Calculated properties

| Formula | Symmetry | Case | Theory | Remark | Core-level Sc 2p binding-energy shift (relative to Sc on Hf's site at charge -1) [eV] |
|---|---|---|---|---|---|
| monoclinic HfO<sub>2</sub> | P2<sub>1</sub>/c, monoclinic | Sc<sub>Hf</sub>-Mg<sub>Hf</sub> associate, charge -1, atom: Sc with 6 O at 2.07 to 2.25 Å, part of the defect | HSE06 ΔSCF on r2SCAN geometries | such values missed their lab check, which had only other elements | 0.09 |